Simulation summary

Compound	Space group	Theory	Result
Na3TaO4	C2/m, No. 12	DFT-r2SCAN	optical permittivity ε_opt 3.07; frequency of the softest optical mode at the Brillouin-zone center 54 1/cm; wavenumber of the highest vibrational mode at the Brillouin zone center with TO–LO splitting 779 1/cm
GaGeS	R-3m, No. 166	DFT-HSE06	calculated direct gap Eg^dir 0.78 eV